First-principles data

formula; system; functional; remark; energy of the proposed path's top above the adsorbed reactant [eV]
dissociation step H2(a) → 2 H(a) over Mo(110) with an adlayer of 4.5 N(CH3)2 per nm²; 1.12 nm² of surface per periodic cell; RPBE//rev-vdW-DF2; "it may split as it lands; the layer rearranges into a higher form than its reference, and a lower one may exist; no saddle, as the path falls straight to the products"; 0.28